Simulation summary

We ran hybrid DFT (HSE06) on a near-interface arsenic vacancy in the Al2O3/In-terminated InAs(001) stack (2.0 Å beneath interface 1 in InAs, upper cation-terminated (001) InAs–Al2O3 interface) (remark: one site in one model; a metastable level; a nearby site is lower; a lower state of another sort isn't counted; includes a wider rearrangement of the stack; the defect moves or rebonds away from this site; this method missed its lab check) and found that its transition level above valence band of InAs (+2/+1) is 0.03 eV.